Calculated properties

* non-crystalline SiO$_2$ bearing 4.1 surface OH groups per nm², reaction O-H* + O-InEt2* → (O)2InEt* + C2H6 (later ligand exchange; following O-H* + InEt3 → O-InEt2* + C2H6; the grafted In is bonded to one O and one OH of the surface), calculated in a cell of 1.45 square nanometers: r2SCAN+rVV10 (remark: one patch of a glass that a learned potential made) zero-point correction to the activation barrier -0.13 eV, zero-point correction to the reaction energy to the separated products -0.02 eV
* Ge(110), with one H on each top Ge atom, etch step (*Ge)(*GeH)GeF2 + HCl(g) → (*GeH)GeClF2 + *GeH (HCl breaking the Ge-Ge back bond; once the site has reacted with 1 HF), 1.36 nm² cell: r2SCAN+rVV10 change in zero-point energy from the adsorbed reactant to the transition state -0.07 eV, transition-state ZPVE relative to that of the separated reactants -0.03 eV, zero-point vibrational energy (ZPVE) correction to the pre-reaction adsorption energy 0.04 eV, change in zero-point energy from the separated reactants to the product 0.05 eV
* Br-covered RuAl(110) (1.0 Br/nm² on the terrace), etch step *Ru + *Br → RuBr(g) (the Ru is an adatom, and takes Br from the terrace), simulation cell with a 1.00 nm² cross-section parallel to the surface: r2SCAN+rVV10 (remark: r2SCAN+rVV10's magnetism here may be an artefact) zero-point correction to the activation barrier 0.00 eV
* Cl-covered Ru(10$\bar{1}$0) (6.5 Cl atoms per nm² on the terrace), etch step *RuO2 + *Cl → RuO2Cl(g) (the Ru is an adatom, and takes Cl from the terrace), simulation cell with a 0.92 nm² cross-section parallel to the surface: r2SCAN+rVV10 (remark: r2SCAN+rVV10's magnetism here may be an artefact) zero-point correction to the activation barrier -0.01 eV